Task: estimate the rev-vdW-DF2 result for WSe2 in P63/mmc (2H polytype, in shear on (0001) along [2-1-10], other stresses relaxed).
Answer: true shear stress at a shear strain of 1.4% 0.19 GPa, true shear stress at a shear strain of 3.5% 0.43 GPa, true shear stress at a shear strain of 5.2% 0.54 GPa, true shear stress at a shear strain of 6.1% 0.57 GPa, true shear stress at a shear strain of 7% 0.57 GPa and true shear stress at a shear strain of 7.9% 0.57 GPa